First-principles data

NbSCl [R3m] by vdW-DF-cx → enthalpy of formation -1.36 eV atom⁻¹
RbGeF3 [P2_1/m] by r²SCAN, of the electrons alone, at long wavelengths → optical refractive index 1.534, double refraction 0.112